Computed values

## Fe2Se3S [Pm]
r2SCAN results
mean force-constant self-term for Fe: 251 N/m
mean force-constant self-term for Se: 210 N/m
mean force-constant self-term for S: 180 N/m

## Co2 O7 P2 [No. 14]
r2SCAN+U results
mean force-constant self-term for Co: 157 N/m
mean force-constant self-term for P: 1004 N/m
mean force-constant self-term for O: 366 N/m